DFT results

AsH3 (arsane) (space group P2_13, No. 198)
functional: r²SCAN+D4
density ρ: 2.13 g/cc
formation energy with respect to competing phases: 88 meV atom⁻¹
expt.: AsH3 (phase not stated): density = 1.96 g/cm³ (103 K)

MnCl2 (manganese dichloride) (space group P2/m, No. 10)
functional: r²SCAN+U
density ρ: 3.04 g/cc
formation energy with respect to competing phases: 14 meV atom⁻¹
expt.: MnCl2 (scacchite, R-3m): density = 2.977 g/cm³ (298 K, specific gravity)

Co4Ga2WZr (space group P4/mmm, No. 123)
functional: r2SCAN meta-GGA
density ρ: 10.25 g/cc
formation energy with respect to competing phases: -8 meV atom⁻¹
cohesive energy of the solid: 5.05 eV atom⁻¹
electronic density of states at the Fermi level N(EF): 0.19 per eV per atom

Be2SiO4 (space group I-4)
functional: DFT (PBE)
density ρ: 2.98 g/cc
cohesive energy of the solid: 6.16 eV atom⁻¹
expt.: Be2SiO4 (phenacite, R-3): density = 2.96 g/cm³ (from X-ray cell)

Ga3Rh5 (space group Pbam, No. 55)
functional: DFT (PBE)
density ρ: 10.64 g/cc
formation energy with respect to competing phases: -8 meV atom⁻¹
cohesive energy of the solid: 5.07 eV atom⁻¹
electronic density of states at the Fermi level N(EF): 0.68 per eV per atom

Eu2AlF7 (space group P21/c)
functional: DFT (PBE)
density ρ: 4.78 g/cc
formation energy with respect to competing phases: 25 meV atom⁻¹
cohesive energy of the solid: 5.19 eV atom⁻¹

AgB2LiO4 (space group P2_1, No. 4)
functional: r²SCAN+rVV10
density ρ: 4.13 g/cc
formation energy with respect to competing phases: 58 meV atom⁻¹
cohesive energy of the solid: 5.70 eV atom⁻¹

Ca4O5Pb (space group C2/m, No. 12)
functional: r²SCAN+rVV10
density ρ: 5.15 g/cc
formation energy with respect to competing phases: 57 meV atom⁻¹
cohesive energy of the solid: 5.44 eV atom⁻¹

HOSY (space group P2_1/m, No. 11)
functional: r²SCAN+rVV10
density ρ: 3.74 g/cc
formation energy with respect to competing phases: -11 meV atom⁻¹
cohesive energy of the solid: 5.46 eV atom⁻¹

Ba4CrCu3O8 (space group P4_2/mmc, No. 131)
functional: r²SCAN+U
density ρ: 6.25 g/cc
formation energy with respect to competing phases: 61 meV atom⁻¹

Ni6SiTi (space group Fm-3m, No. 225)
functional: r2SCAN meta-GGA
density ρ: 8.17 g/cc
cohesive energy of the solid: 5.06 eV atom⁻¹
electronic density of states at the Fermi level N(EF): 0.252 per eV per atom

CuRuF8 (space group P-1)
functional: r2SCAN meta-GGA
density ρ: 4.10 g/cc
formation energy with respect to competing phases: 110 meV atom⁻¹
cohesive energy of the solid: 3.43 eV atom⁻¹